First-principles data

* the reaction SiCl2* → SiCl* + Cl* on Si-terminated Mo3Si(110) precovered with 8.9 C per nm², 1.35 nm² cell: harmonic transition-state theory on rev-vdW-DF2 (remark: this method missed its lab check on clean surfaces' barriers; the surface itself rearranges; an adsorbed state may be short-lived; the saddle has no imaginary mode on a rigid slab; may include a further rebuilding of the surface) log10 of the forward rate constant in s⁻¹ at 200 °C 7.5, log10 of the forward rate constant in s⁻¹ at 300 °C 8.5, log10 of the forward rate constant in s⁻¹ at 400 °C 9.2
* CH₃O* → HCHO* + H* on the Al-terminated Ni₂Al₃(101̄1) surface: harmonic transition-state theory on r2SCAN+rVV10//rev-vdW-DF2 (remark: the same calculation in rev-vdW-DF2 missed its lab check on barriers; the saddle is mainly another motion than the bond's breaking) log10 of the forward rate constant in s⁻¹ at 200 °C -3.0, log10 of the forward rate constant in s⁻¹ at 300 °C -0.2, log10 of the forward rate constant in s⁻¹ at 400 °C 1.8, log10 of the backward rate constant in site⁻¹ s⁻¹ at 300 °C and unit coverages 0.4
* reaction Si₂Cl₆* → SiCl₂SiCl₃* + Cl* on Si-terminated ZrSi₂(021) (axes c < a < b): harmonic transition-state theory on optB88-vdW//rev-vdW-DF2 (remark: the same calculation in rev-vdW-DF2 missed its lab check on barriers; an adsorbed state has a lower form, perhaps behind a barrier; DFT didn't follow the whole path) log10 of the forward rate constant in s⁻¹ at 200 °C 9.3, log10 of the forward rate constant in s⁻¹ at 300 °C 9.8, log10 of the forward rate constant in s⁻¹ at 400 °C 10.1
* decomposition of adsorbed CHOH to adsorbed CH and adsorbed OH on Al/Ru-terminated RuAl(110): harmonic transition-state theory on r2SCAN+rVV10//rev-vdW-DF2 (remark: the same calculation in rev-vdW-DF2 missed its lab check on barriers; the slab's lower magnetic state isn't used) log10 of the forward rate constant in s⁻¹ at 200 °C 13.0, log10 of the forward rate constant in s⁻¹ at 300 °C 13.0, log10 of the forward rate constant in s⁻¹ at 400 °C 13.0, log10 of the backward rate constant in site⁻¹ s⁻¹ at 300 °C and unit coverages 1.0
* dissociation of adsorbed SiH₄ into adsorbed SiH₃ and H on Mo(110) with 2.3 preadsorbed Cp ligands per nm², surface cell area 1.75 nm²: harmonic transition-state theory on rev-vdW-DF2 (remark: this method missed its lab check on clean surfaces' barriers; an adsorbed state may be short-lived; it may split as it lands) log10 of the forward rate constant in s⁻¹ at 200 °C 12.9, log10 of the forward rate constant in s⁻¹ at 300 °C 12.9, log10 of the forward rate constant in s⁻¹ at 400 °C 12.9
* reaction Rh(acac)(cod)* → Rh(cod)* + acac* on Rh(211) precovered with 7.9 NH per nm², 1.78 nm² cell, acac: acetylacetonate, cod: 1,5-cyclooctadiene: harmonic transition-state theory on r2SCAN+rVV10//rev-vdW-DF2 (remark: the same calculation in rev-vdW-DF2 missed its lab check on clean surfaces' barriers; the slab's lower magnetic state isn't used; may be too fast, as any rise to the separated fragments isn't counted) log10 of the forward rate constant in s⁻¹ at 200 °C 3.2, log10 of the forward rate constant in s⁻¹ at 300 °C 4.9, log10 of the forward rate constant in s⁻¹ at 400 °C 6.1
* dissociation of adsorbed H₂O into adsorbed OH and H on Ir(211) with 1.6 preadsorbed Cp ligands per nm², surface cell area 1.82 nm²: harmonic transition-state theory on r2SCAN+rVV10//rev-vdW-DF2 (remark: the same calculation in rev-vdW-DF2 missed its lab check on clean surfaces' barriers) log10 of the forward rate constant in s⁻¹ at 200 °C 7.9, log10 of the forward rate constant in s⁻¹ at 300 °C 8.7, log10 of the forward rate constant in s⁻¹ at 400 °C 9.3, log10 of the backward rate constant in site⁻¹ s⁻¹ at 300 °C and unit coverages 1.4
* surface reaction MoF₂* + H* → MoF* + HF* on the Si-terminated Mo₅Si₃(110) surface: harmonic transition-state theory on RPBE//rev-vdW-DF2 (remark: the saddle is only one stage's, and another may be higher; DFT didn't follow the whole path) common logarithm of the rate constant of the forward reaction in s⁻¹ per site, at 200 °C and unit coverages 2.0, common logarithm of the rate constant of the forward reaction in s⁻¹ per site, at 300 °C and unit coverages 4.0, common logarithm of the rate constant of the forward reaction in s⁻¹ per site, at 400 °C and unit coverages 5.4, log10 of the backward rate constant in site⁻¹ s⁻¹ at 300 °C and unit coverages 8.6
* the reaction SiHCl3* → SiHCl2* + Cl* on Si-terminated TaSi2(10-12) precovered with 7.9 Br per nm², 1.53 nm² cell: harmonic transition-state theory on optB88-vdW//rev-vdW-DF2 (remark: the same calculation in rev-vdW-DF2 missed its lab check on clean surfaces' barriers; the surface itself rearranges; the layer has a lower arrangement that the search missed; the layer rearranges into a higher form than its reference, and a lower one may exist; may include a further rebuilding of the surface; only an estimate, as no saddle converged) log10 of the forward rate constant in s⁻¹ at 200 °C -14.7, log10 of the forward rate constant in s⁻¹ at 300 °C -10.1, log10 of the forward rate constant in s⁻¹ at 400 °C -6.9
* reaction Ru(CH2CHCH2)2(cod)* → Ru(CH2CHCH2)(cod)* + CH2CHCH2* on Ru(0001) precovered with 7.5 CO per nm², 1.59 nm² cell, cod: 1,5-cyclooctadiene: harmonic transition-state theory on r2SCAN+rVV10//rev-vdW-DF2 (remark: the same calculation in rev-vdW-DF2 missed its lab check on clean surfaces' barriers; the barrier may be too high, as the path starts above the reactants' lowest state; the saddle has no imaginary mode on a rigid slab; a lower path may have been missed; the saddle is mainly another motion than the bond's breaking; may be too fast, as any rise to the separated fragments isn't counted) log10 of the forward rate constant in s⁻¹ at 200 °C 5.4, log10 of the forward rate constant in s⁻¹ at 300 °C 6.8, log10 of the forward rate constant in s⁻¹ at 400 °C 7.7
* SiH₂I₂(ads) → SiHI₂(ads) + H(ads) on Si-terminated PtSi(011), axes b < a < c, at an I precoverage of 6.3 nm⁻², surface cell area 1.58 nm²: harmonic transition-state theory on rev-vdW-DF2 (remark: this method missed its lab check on clean surfaces' barriers; the surface itself rearranges) log10 of the forward rate constant in s⁻¹ at 200 °C -6.6, log10 of the forward rate constant in s⁻¹ at 300 °C -3.2, log10 of the forward rate constant in s⁻¹ at 400 °C -0.9, log10 of the backward rate constant in site⁻¹ s⁻¹ at 300 °C and unit coverages 3.3
* the reaction ZrF4* + AlH3* → AlH3F* + ZrF3* on Al-terminated D023-ZrAl3(110): harmonic transition-state theory on optB88-vdW//rev-vdW-DF2 (remark: the same calculation in rev-vdW-DF2 missed its lab check on barriers) common logarithm of the rate constant of the forward reaction in s⁻¹ per site, at 200 °C and unit coverages -0.3, common logarithm of the rate constant of the forward reaction in s⁻¹ per site, at 300 °C and unit coverages 2.1, common logarithm of the rate constant of the forward reaction in s⁻¹ per site, at 400 °C and unit coverages 3.8, log10 of the backward rate constant in site⁻¹ s⁻¹ at 300 °C and unit coverages 9.8
* fragmentation of surface-bound SiCl₂SiCl₃ into SiCl₃ and SiCl₂ adsorbates on NiSi(010) (Ni and Si in the terminating layer, unit cell edges b < a < c): harmonic transition-state theory on rev-vdW-DF2 (remark: this method missed its lab check on barriers; the saddle has no imaginary mode on a rigid slab) log10 of the forward rate constant in s⁻¹ at 200 °C 9.3, log10 of the forward rate constant in s⁻¹ at 300 °C 9.9, log10 of the forward rate constant in s⁻¹ at 400 °C 10.3, log10 of the backward rate constant in site⁻¹ s⁻¹ at 300 °C and unit coverages 1.8
* reaction Cu(iPr-amd)* + H* → Cu* + HiPr-amd* on Al/Cu-terminated η2-CuAl(001) (axes b < c < a), HiPr-amd: N,N'-diisopropylacetamidine, iPr-amd: N,N'-diisopropylacetamidinate: harmonic transition-state theory on RPBE//rev-vdW-DF2 common logarithm of the rate constant of the forward reaction in s⁻¹ per site, at 200 °C and unit coverages -2.1, common logarithm of the rate constant of the forward reaction in s⁻¹ per site, at 300 °C and unit coverages 0.5, common logarithm of the rate constant of the forward reaction in s⁻¹ per site, at 400 °C and unit coverages 2.4, log10 of the backward rate constant in site⁻¹ s⁻¹ at 300 °C and unit coverages 6.5
* reaction AlH(N(CH3)2)2* → Al(N(CH3)2)2* + H* on Al-terminated NiAl(100): harmonic transition-state theory on rev-vdW-DF2 (remark: this method missed its lab check on barriers) log10 of the forward rate constant in s⁻¹ at 200 °C 7.7, log10 of the forward rate constant in s⁻¹ at 300 °C 8.7, log10 of the forward rate constant in s⁻¹ at 400 °C 9.4, log10 of the backward rate constant in site⁻¹ s⁻¹ at 300 °C and unit coverages 9.1, log10 of the fraction of gas-phase collisions with the surface that lead to reaction at 300 °C 0.0
* Al(C₂H₅)₂Cl* dissociating to Al(C₂H₅)Cl* + C₂H₅* on Al/Cu-terminated θ-CuAl₂ (101): harmonic transition-state theory on r2SCAN+rVV10//rev-vdW-DF2 (remark: the same calculation in rev-vdW-DF2 missed its lab check on barriers; the saddle is mainly another motion than the bond's breaking) log10 of the forward rate constant in s⁻¹ at 200 °C 7.0, log10 of the forward rate constant in s⁻¹ at 300 °C 7.9, log10 of the forward rate constant in s⁻¹ at 400 °C 8.5, log10 of the backward rate constant in site⁻¹ s⁻¹ at 300 °C and unit coverages 7.3, log10 of the fraction of gas-phase collisions with the surface that lead to reaction at 300 °C 0.0
* surface reaction CpH(ads) → Cp(ads) + H(ads) on Ti₅Si₃(0001) with Si/Ti termination: harmonic transition-state theory on RPBE//rev-vdW-DF2 (remark: the program warned about an electronic state) log10 of the forward rate constant in s⁻¹ at 200 °C 8.7, log10 of the forward rate constant in s⁻¹ at 300 °C 9.5, log10 of the forward rate constant in s⁻¹ at 400 °C 10.1, log10 of the backward rate constant in site⁻¹ s⁻¹ at 300 °C and unit coverages -3.3, log10 of the fraction of gas-phase collisions with the surface that lead to reaction at 300 °C -1.8
* reaction Ni(CH2CHCH2)(Cp)* → Ni(CH2CHCH2)* + (Cp)* on Ni-terminated δ-Ni2Si(100) (axes b < a < c) precovered with 7.6 H per nm², surface cell area 1.05 nm²: harmonic transition-state theory on rev-vdW-DF2 (remark: this method missed its lab check on clean surfaces' barriers; the layer rearranges into a higher form than its reference, and a lower one may exist; an adsorbate's ring lies on the surface, and has nearly left its metal; may be too fast, as any rise to the separated fragments isn't counted) log10 of the forward rate constant in s⁻¹ at 200 °C 12.4, log10 of the forward rate constant in s⁻¹ at 300 °C 12.5, log10 of the forward rate constant in s⁻¹ at 400 °C 12.6
* Mo(OH)Cl₄* + H* -> MoCl₄* + H₂O* on Mo/Si-terminated tetragonal MoSi₂ (110): harmonic transition-state theory on RPBE//rev-vdW-DF2 (remark: the saddle is only one stage's, and another may be higher; DFT didn't follow the whole path) common logarithm of the rate constant of the forward reaction in s⁻¹ per site, at 200 °C and unit coverages 1.7, common logarithm of the rate constant of the forward reaction in s⁻¹ per site, at 300 °C and unit coverages 3.6, common logarithm of the rate constant of the forward reaction in s⁻¹ per site, at 400 °C and unit coverages 5.0, log10 of the backward rate constant in site⁻¹ s⁻¹ at 300 °C and unit coverages 3.4
* the reaction SiH3N(CH3)2* → SiH2N(CH3)2* + H* on Si-terminated IrSi(011) (axes b < a < c) precovered with 19.1 Ir per nm², 1.57 nm² cell: harmonic transition-state theory on optB88-vdW//rev-vdW-DF2 (remark: the same calculation in rev-vdW-DF2 missed its lab check on clean surfaces' barriers; it may split as it lands; the saddle is mainly another motion than the bond's breaking; may be too fast, as any rise to the separated fragments isn't counted) log10 of the forward rate constant in s⁻¹ at 200 °C 11.4, log10 of the forward rate constant in s⁻¹ at 300 °C 11.5, log10 of the forward rate constant in s⁻¹ at 400 °C 11.6
* decomposition of adsorbed SiCl₃CH₃ to adsorbed CH₃ and adsorbed SiCl₃ on Co/Si-terminated CoSi₂(110): harmonic transition-state theory on r2SCAN+rVV10//rev-vdW-DF2 (remark: the same calculation in rev-vdW-DF2 missed its lab check on barriers; a lower path, on which other bonds change too, may exist) log10 of the forward rate constant in s⁻¹ at 200 °C -5.6, log10 of the forward rate constant in s⁻¹ at 300 °C -2.6, log10 of the forward rate constant in s⁻¹ at 400 °C -0.4, log10 of the backward rate constant in site⁻¹ s⁻¹ at 300 °C and unit coverages -7.0, log10 of the fraction of gas-phase collisions with the surface that lead to reaction at 300 °C -14.5
* reaction Sc(acac)3* → Sc(acac)2* + acac* on Al/Sc-terminated Al3Sc(111) precovered with 10.3 Sc per nm², 2.03 nm² cell, acac: acetylacetonate: harmonic transition-state theory on RPBE//rev-vdW-DF2 (remark: the surface itself rearranges; it may split as it lands; the saddle has no imaginary mode on a rigid slab; may be too fast, as any rise to the separated fragments isn't counted) log10 of the forward rate constant in s⁻¹ at 200 °C 6.7, log10 of the forward rate constant in s⁻¹ at 300 °C 7.9, log10 of the forward rate constant in s⁻¹ at 400 °C 8.7
* the reaction Al(CH3)Cl2* → Al(CH3)Cl* + Cl* on Al/Co-terminated CoAl(110) precovered with 13.2 Al per nm², 0.91 nm² cell: harmonic transition-state theory on r2SCAN+rVV10//rev-vdW-DF2 (remark: the same calculation in rev-vdW-DF2 missed its lab check on clean surfaces' barriers; a bond is so stretched that an adsorbate may be little more than its pieces; the saddle has no imaginary mode on a rigid slab; the slab's lower magnetic state isn't used; may be too fast, as any rise to the separated fragments isn't counted; a reactant or product has no intact minimum; further bonds break past the saddle) log10 of the forward rate constant in s⁻¹ at 200 °C 9.2, log10 of the forward rate constant in s⁻¹ at 300 °C 9.8, log10 of the forward rate constant in s⁻¹ at 400 °C 10.1